| Formula | Symmetry | System | Method | Remark | Result |
|---|---|---|---|---|---|
| Pb3Be3S2Se4 | Cm | +1.5% uniaxial strain along [010] | HSE06 | - | onset of strong absorption (10 per μm) 2.522 eV; refractive index at 193 nm 1.970; extinction coefficient at 193 nm 2.049 |
| As4GeS8 | F-43m | at 1.5 GPa | r2SCAN | - | onset of strong absorption (10 per μm) 1.871 eV; reflectance at 589 nm 38.46 %; refractive index at 589 nm 4.120; extinction coefficient at 589 nm 0.753; refractive index at 193 nm 1.643; extinction coefficient at 193 nm 2.183 |
| PbCu2SiTe4 | I222 | - | B1WC | doubtful | onset of strong absorption (10 per μm) 2.091 eV; reflectance at 589 nm 39.48 %; refractive index at 589 nm 4.322; extinction coefficient at 589 nm 0.488; refractive index at 193 nm 1.427; extinction coefficient at 193 nm 2.231 |
| Pb2CdSnSe4 | Cmmm | - | r2SCAN | - | onset of strong absorption (10 per μm) 1.435 eV; reflectance at 589 nm 48.15 %; extinction coefficient at 589 nm 1.876; refractive index at 193 nm 1.025; extinction coefficient at 193 nm 1.480 |